Simulation summary

H-terminated Si(001)-(2×1) apart from the reaction site, with one subsurface As atom directly below the reaction site, reaction SiH2Cl2(g) → SiH2Cl* + Cl* (dissociative adsorption) at the two atoms of one dimer (bare Si and bare Si), surface cell area 2.36 nm² by RPBE//r2SCAN+rVV10 (remark: r2SCAN+rVV10 missed its lab check on barriers; a barrierless path may exist) → energy barrier measured from the adsorbed state 0.42 eV, TS energy vs. separated reactants 0.66 eV, reverse reaction barrier 1.45 eV, overall barrier height, largest energy difference between any state and a later, higher one 0.66 eV
Ti-substituted wurtzite Al0.67Sc0.33N (cation-site fraction 12.5%) with compensating cation vacancies (cation-site fraction 4.17%), cell and ions relaxed to zero stress, single Al24Sc16Ti6N48 SQS cell by r2SCAN+rVV10 (remark: not checked against measurements) → unit-cell edge length a 3.345 angstrom, unit-cell parameter c 4.781 angstrom
gaseous TaO2Cl⁻, doublet, anion of: chlorodioxotantalum by ωB97X-D3(BJ) → Hirshfeld partial charge on tantalum 0.39 e, Hirshfeld (stockholder) charge of each O atom -0.53 e, Hirshfeld partial charge on chlorine -0.33 e, Hirshfeld ρs(Ta) 0.98, Hirshfeld atomic spin population of each O 0.00, Hirshfeld ρs(Cl) 0.02
CH3NC(CH3)NCH2* → CH3NC(CH3)NCH* + H* on Co/Si-terminated CoSi(100) by harmonic transition-state theory on RPBE//rev-vdW-DF2 → log₁₀ of the forward rate constant kf (s⁻¹) at 200 °C 4.2, log₁₀ of the forward rate constant kf (s⁻¹) at 300 °C 5.8, log₁₀ of the forward rate constant kf (s⁻¹) at 400 °C 6.9, 300 °C reverse rate constant per site at unit coverages, log10(k/s⁻¹) 9.1, log10 of the reactive sticking coefficient at 300 °C 0.0
monoclinic Ga1 In1 O4 Zn1 [No. 10], Ga vacancy paired with Al incorporated on the Ga sublattice, Ga and Zn ordered in rows, charge -2, spin 1/2, about Cs symmetry, nucleus: Al with 5 O at 1.81 to 1.91 Å, part of the defect, 1.83 Å from the atom with the most spin by PBEsol on HSE06 geometries → N↑ − N↓ in the atom's Voronoi cell -0.009 electrons
AlN (wurtzite), B content 8.33% of cation sites, film orientation (0001), +1% biaxial strain, Al44B4N48 simulation cell, one quasi-random structure by LDA (remark: not checked against measurements) → unit-cell edge length a 3.076 angstrom, unit-cell parameter c 4.846 angstrom
HCl adsorbed on bare Ti(0001), coverage 0.84 per nm², reacted: split into Cl (on Ti) and H (on Ti), 1 Cl-H bond opened by vdW-DF2 (remark: the same calculation in r2SCAN+rVV10 missed its lab check) → energy of reactive adsorption from the gas phase, negative for exothermic adsorption -3.82 eV
dissociation of adsorbed CH3CH2CH3 into adsorbed CH3CHCH3 and an adsorbed H atom on Al-terminated γ-TiAl(110) by r2SCAN+rVV10//rev-vdW-DF2 (remark: not checked against measurements; the slab's lower magnetic state isn't used) → ΔE_rxn (species adsorbed separately) 0.22 eV
CH3Cl adsorbed on Si-terminated Mo5Si3(110) by rev-vdW-DF2 → ΔE_ZPE upon adsorption 0.02 eV, q_Bader(ads) -0.04 e, work function shift on adsorption at 1 adsorbate per 1.01 nm² -0.88 eV, highest harmonic wavenumber of the adsorbate 3103 cm⁻¹
gas-phase reaction IrCl → Ir + Cl by PBE0-D3(BJ) (remark: spin-orbit coupling is treated only roughly) → Ir-Cl internuclear distance to the outgoing ligand in the undissociated reactant 2.146 angstrom, total Wiberg-Mayer bond index to the leaving ligand 1.13, relaxed force constant of the breaking bond 291 N/m, Bader charge of the leaving ligand in the reactant -0.35 e, bond snapping energy (electronic, unrelaxed fragments) 344 kJ/mol
polar o-phase (Pca21) Hf0.5Zr0.5O2 (111) film with 5 layers of metal ions and vacuum on both sides, polar axis c, Hf and Zr in alternate planes, at -1.5% biaxial strain, with 1 × (OH⁻ added on the positive face and H⁺ added on the negative face) per 44 Å² cell by r2SCAN+rVV10 (remark: not checked against measurements; sensitive to the arrangement of H) → vacuum level (VL) offset of the +P face with respect to the −P face 0.40 eV, change in ionization potential relative to the bare film (from the bulk VBM, averaged over both surfaces) -0.64 eV
ZrO2:(Ta,N) in the polar Pca2₁ phase, 3.12% cation-site Ta and 1.56% anion-site N, cell and ions relaxed to zero stress, single Zr31TaO63N SQS cell by HSE06 (remark: not checked against measurements) → theoretical energy band gap (counting any defect levels) 4.98 eV
single Ru adatom on a free monolayer of MoS2, with one top S in 16 missing, unreacted with the surface by HSE06+D3(BJ)//r2SCAN+rVV10 (remark: the same calculation in r2SCAN+rVV10 missed its lab check) → adatom binding energy Eb, free-atom reference (positive = bound) 4.95 eV
m-ZrO2(100) surface (P21/c phase), with water at a chemical potential of -1.5 eV from a free molecule's energy at 0 K, lowest termination found by r2SCAN+rVV10 (remark: not checked against measurements) → water coverage 7.2 H2O per nm²
isolated Nb atom on a suspended pristine GaS monolayer by RPBE on r2SCAN+rVV10 geometries (remark: the same calculation in r2SCAN+rVV10 missed its lab check; a lower state that displaces an atom of the sheet isn't counted) → adsorption energy at the most stable site, relative to the isolated atom (positive = bound) 3.04 eV
oxygen vacancy (V_O) in the vicinity of the Al2O3/Al0.25Ga0.75N(0001) interface, 1.7 Å deep in a-Al2O3 on N-face Al0.25Ga0.75N (000-1), interface 2, 3 Al neighbours by HSE06 (remark: one site in one model) → total spin moment in charge state +1 1 Bohr magnetons, minimum Al–Al distance across the vacancy (q = +1) 3.38 angstrom, peak single-atom spin from Hirshfeld population analysis, on Al, in the +1 charge state 0.29 Bohr magnetons
α-quartz SiO2 [No. 154], interstitial Au (Au_i) diffusion, path: the lowest for long-range travel along one line, charge +1 by PBEsol (remark: a rival form or path lies close; not checked against measurements) → volume of migration, defined as +∂Em/∂p 6.1 Å^3, rate of change of the diffusion barrier with equibiaxial tensile strain in the (001) plane -25 meV/%, minimum strain derivative of the migration barrier over orientations, uniaxial stress along [100] (tensile strain positive) -46 meV/%, upper limit over orientations of the slope of hopping barrier versus tensile strain, uniaxial loading along [100] 23 meV/%
Ruddlesden–Popper (RP) compound Ba3Ti2O7, (001) film at 0% biaxial strain, space group Fmm2, the ideal Ruddlesden-Popper cell's axes a ≤ b by LDA (remark: the same calculation in r2SCAN+rVV10 missed its lab check; functionals disagree on how polar it is; the cell is polar, so this may be a frozen ferroelectric's response; r2SCAN+rVV10 missed a lab check of how strain shifts anatase's soft mode) → soft-mode wavenumber along a 80 cm⁻¹, soft-mode frequency along the b axis 80 cm⁻¹, soft-mode frequency (E ∥ c) 187 cm⁻¹, soft-mode fraction of the ionic dielectric constant along a 0.58, fraction of the b-axis ionic permittivity due to the soft mode 0.58, relative contribution of the soft mode to the lattice dielectric constant along c 0.31
bare Co(0001), reaction HfCp(OMe)3 → Hf(C5H5)(OMe)2* + OMe* (HfCp(OMe)3 = (cyclopentadienyl)trimethoxohafnium), 0.84 nm² cell by optB88-vdW//r2SCAN+rVV10 (remark: not checked against measurements) → ΔE_rxn (separated reactants → adsorbed products, surface annealed) -1.68 eV
hexafluoroacetylacetone (enol) adsorbed on θ-TaN(0001), with a full layer of NH in the places of the next N, coverage 1.12 per nm², intact by rev-vdW-DF2 (remark: not checked against measurements; an idealized termination) → electronic adsorption energy ΔE_ads, exothermic negative -0.71 eV
tetragonal Al3 Ti1 [No. 139], substitutional H (H_Al) in the off-centre configuration, 4d Wyckoff site of Al, TiAl3 structure type, Pearson symbol tI8 by LAK + defect scattering theory (remark: not checked against measurements) → direction-averaged residual resistivity per atomic percent in the dilute limit 16.5 μΩ cm per at.%
polar Pca2₁ HfO2 with cation-site fractions of 6.25% La and 6.25% Nb, fully relaxed (zero stress), one Hf28La2Nb2O64 SQS realization, single ferroelectric domain, Voigt axes 1 ∥ long lattice vector and 3 ∥ P counted from fluorite by HSE06 (remark: not checked against measurements) → piezoelectric charge constant d33 -2.0 pm/V, piezoelectric charge constant d31 -6.5 pm/V, piezoelectric charge constant d32 -1.1 pm/V, piezoelectric charge constant d15 -4.7 pm/V, piezoelectric charge constant d24 6.3 pm/V, piezoelectric strain coefficient d33,f of a laterally clamped film, along c -3.93 pm/V
reaction Ti(N(CH3)2)4* → Ti(N(CH3)2)3* + N(CH3)2* on Si-terminated C54-TiSi2(111) precovered with 8.8 Si per nm², 1.82 nm² surface supercell by rev-vdW-DF2 (remark: this method missed its lab check on clean surfaces' barriers; the barrier may be far too high, as the path may not begin at the reactant's lowest pose; the search may have missed a lower arrangement of the layer; the clean surface was searched harder than the layer; DFT didn't follow the whole path; it binds differently on the clean surface; the clean surface's cell may differ in width) → transition-state destabilisation relative to the clean surface, both energies referenced to the gas (positive = less stable) 0.72 eV
elementary step Mo(NH)F5* → MoF5* + NH* on the Mo/N termination of β-Mo2N(001) by harmonic transition-state theory on optB88-vdW//rev-vdW-DF2 (remark: the same calculation in rev-vdW-DF2 missed its lab check on barriers) → log₁₀ of the forward rate constant kf (s⁻¹) at 200 °C 9.2, log₁₀ of the forward rate constant kf (s⁻¹) at 300 °C 9.7, log₁₀ of the forward rate constant kf (s⁻¹) at 400 °C 10.0, 300 °C reverse rate constant per site at unit coverages, log10(k/s⁻¹) -6.0
wurtzite GaN with Nd on 8.33% of the cation sites, stress-free, one quasi-random Ga44Nd4N48 cell by LDA (remark: not checked against measurements) → ε⊥^S (static, E ⊥ c) 10.76, static dielectric constant along c at fixed strain 12.13
4H-SiC, O in an interstitial position paired with O incorporated on the C sublattice, 4H polytype, charge 0, C1 but nearly Cs symmetry, atom: the other of the defect's two O, with 2 Si as neighbours by r2SCAN → Si-O-Si angle 164 °
gaseous AlEtCl2, name: dichloro(ethyl)aluminium by PBE0-D3(BJ)//ωB97X-D3(BJ) (remark: not checked against measurements) → electron affinity E(optimized neutral) − E(optimized anion) 0.92 eV, anion vertical detachment energy 1.99 eV
aqueous [Al(C10H12N2O8)(OH)]²⁻, octahedral, singlet, ligand bound by 2 amine N and 3 carboxyl O; ligand, in any protonation state: ethylenediaminetetraacetate by ωB97M-V/SMD//B3LYP-D4 with no outer waters → net atomic charge of aluminum from intrinsic atomic orbitals 1.35 e, intrinsic atomic orbital charge on the ethylenediaminetetraacetate ligand -2.73 e, OH ligand charge (IAO) -0.62 e, IAO charge on the most positive H 0.377 e
clean AlN(10-10), surface N atom (bonded to 3 Al, and to Hf of the adsorbate; level with the adsorbate-free surface's top heavy atom) beside the adsorbed product of the step Hf(NMe2)4 → Hf(NMe2)3* + NMe2*, 1.08 nm⁻² coverage by r2SCAN ΔSCF on r2SCAN+rVV10 geometries (remark: its lab check passed, but had no case like this; the product may have lower forms) → binding energy Eb of the nitrogen 1s level with respect to the vacuum level of the surface without adsorbates (calibrated to one measured line) 400.90 eV, N 1s binding energy shift relative to the substrate peak -0.21 eV, initial-state contribution to the substrate-referenced nitrogen 1s binding-energy shift -0.08 eV, final-state contribution to the N 1s core-level shift relative to the substrate peak -0.13 eV
amorphous In-Ga-Zn oxide (In:Ga:Zn = 1:3:2), O atom (bonded to 2 In and 2 Ga; to 1 In and 2 Ga without the defect; 3.92 Å from the defect) at an O vacancy holding one H (charge +1; as H on metal; the missing O was bonded to 3 Ga; nearest metals Ga at 1.7 Å, Ga at 2.0 Å, Ga at 2.2 Å, Ga at 3.5 Å and Ga at 3.5 Å) by r2SCAN (remark: not checked against measurements; a learned potential made the glass; without the cell's charged background, about 0.2 eV higher per unit of positive charge; with the core hole its sign may differ) → initial-state ΔBE(O 1s) vs. the O mean in the defect-free film 0.12 eV, O 1s binding energy shift in the initial-state approximation, relative to the same atom without the defect 0.28 eV
the gas-phase dissociative ionization e⁻ + Hf(NEt2) → Hf + NEt2⁺ (rearranged) + 2 e⁻ by CCSD(T)//ωB97X-D3(BJ) (remark: not checked against measurements; an atom's spin-orbit lowering may be too small) → thermodynamic threshold energy at 0 K 9.11 eV
diamond cubic Si [Fd-3m], Ag migration by the interstitial mechanism, path: the lowest for long-range travel, charge +1 by PBEsol (remark: the same calculation in r2SCAN missed its lab check) → lowest principal value of the elastic dipole difference, saddle point minus orientation-averaged ground state (positive = expansive) -0.9 eV, middle principal value of the elastic dipole difference between the transition state and the orientational average of the ground state, positive for expansion 3.6 eV, largest eigenvalue of ΔPij = Pij(saddle) − ⟨Pij(ground state)⟩ averaged over orientations (positive for lattice expansion) 3.6 eV